{"compound": "TiSnSi8C10", "space_group": "R3m, rhombohedral", "method": "PBE", "remark": "doubtful: the cell and its end members may not have kept one structure", "energy of mixing from SnSi4C5 and TiSi4C5 in the R3m structure [meV/atom]": 3.968}